| Compound | Symmetry | Method | Formation energy per atom [eV per atom] |
|---|---|---|---|
| AuCd3CsTe4 | I-4m2 | r2SCAN+rVV10 | -0.5 |